{"formula": "trigonal S2Se6TaW3", "sg": "P3m1", "xc": "rev-vdW-DF2", "density of states N(E) averaged over approximately E_F ± 0.4 eV [states/eV per atom]": 0.196}
{"formula": "orthorhombic Mo2NbS8W", "sg": "Pmm2", "case": "-3% uniaxial strain along [010]", "xc": "rev-vdW-DF2", "volume [A^3/atom]": 17.6}
{"formula": "EuAgBi", "sg": "P63/mmc", "case": "+1% biaxial strain in the (0001) plane", "xc": "PBEsol", "largest on-site spin moment [μ_B]": 6.598, "energy relative to the unstrained structure [meV/atom]": 1.916, "mean in-plane normal stress in the tension-positive convention [GPa]": 1.161}
{"formula": "PdNiSi2", "sg": "Pmc21", "xc": "PBE", "formation enthalpy [eV/atom]": -0.51}
{"formula": "manganite (HMnO2)", "case": "+1.5% shear strain between [100] and [010]", "xc": "PBEsol", "direction-averaged hole mass m_h (harmonic mean) [m₀]": 1.697, "largest on-site spin moment [μ_B]": 3.463, "energy relative to the unstrained structure [meV/atom]": 0.397, "σ_shear [GPa]": 1.018}
{"formula": "Cd2SeTe", "sg": "Cm", "xc": "PBEsol", "volume [A^3/atom]": 31.1}
{"formula": "trigonal Al5GaN6", "sg": "P31m", "xc": "RPBE+D3", "remark": "doubtful: it includes the strain energy of another functional's geometry", "formation enthalpy [eV/atom]": -1.15}
{"formula": "Pb2SbPO6", "sg": "Fm-3m", "case": "on the lattice of Ba2SbPO6", "xc": "r2SCAN", "theoretical minimum direct band gap [eV]": 2.545}
{"formula": "tetragonal Ge3Pb2Sn", "sg": "I-4m2", "case": "-0.75% biaxial strain in the (001) plane", "xc": "PET-MAD-S 1.6 (machine-learned potential)", "volume [A^3/atom]": 31.0}
{"formula": "trigonal Ga8S3Se5", "sg": "P3m1", "xc": "HSE06@PBE", "theoretical minimum direct band gap [eV]": 1.910}
{"formula": "orthorhombic FeNaO4Sn", "sg": "Pmc2_1", "xc": "PBE+U", "lattice constant a [Å]": 3.115, "unit-cell edge length b [Å]": 11.13, "lattice constant c [Å]": 9.462}
{"formula": "rhombohedral MoW", "sg": "R-3m", "xc": "PBE", "density of states N(E) averaged over approximately E_F ± 0.2 eV [states/eV per atom]": 0.772}
{"formula": "WTe2 (tungsten telluride)", "case": "isolated sheet", "xc": "PBE", "minimum optical phonon frequency ω_min at the Γ point (imaginary modes negative) [cm-1]": 120.6}
{"formula": "trigonal InN3ScY", "sg": "P3m1", "case": "+4.5% shear strain between [11-20] and [1-100]", "xc": "PBEsol", "electron effective mass m* [m₀]": 0.45}
{"formula": "Ni2In-type Cu2In", "xc": "WC", "theoretical energy gap [eV]": 0.00}
{"formula": "orthorhombic AlTaO4 (aluminium tantalate)", "sg": "Pbcn", "case": "+1% biaxial strain in the (010) plane, other dimensions held", "xc": "PBEsol", "average nearest-neighbor distance [Å]": 1.906, "shortest Ta nearest-neighbour distance [Å]": 1.928, "maximum distance from Ta to its first-shell neighbors [Å]": 2.082}